We ran transition-state theory on r²SCAN+rVV10 (no better than guessing on published processes) on the initial uptake of MoO2Cl2 after the inhibitor bis(dimethylamino)dimethylsilane (100 Pa; a layer with a one-molecule gap in each cell wherever it stays) on bare Mo(110) versus AlN(0001), with NH2 on three in four of the top Al atoms and NH3 on the rest (precursor at 10 Pa) (remark: this method missed its lab check on sticking probabilities; first steps on ideal surfaces, not a film's selectivity; the limits are for a further step that takes 1 s or no time; this approach missed its lab check on selectivity; uptake on AlN is rough; uptake on Mo(110) is rough) and found that its lower bound on log10(r_uptake on Mo(110) / r_uptake on AlN) at 250 °C is 2.1, its lower bound on log10(r_uptake on Mo(110) / r_uptake on AlN) at 400 °C is 2.9, its lower bound on log10(r_uptake on Mo(110) / r_uptake on AlN) at 550 °C is 3.4, its log10(uptake rate on Mo(110) / uptake rate on AlN) at 250 °C, upper limit is 5.4, its log10(uptake rate on Mo(110) / uptake rate on AlN) at 400 °C, upper limit is 5.5 and its log10(uptake rate on Mo(110) / uptake rate on AlN) at 550 °C, upper limit is 5.5.